Simulation summary

We ran DD-RSH-CAM on Hf on Ga's site in GaAl3P4 (space group P-43m) (an ordered alloy) and found that its shortest Hf–P bond length, q = +1 is 2.48 Å and its hafnium displacement from the lattice site in the +1 charge state is 0.02 Å.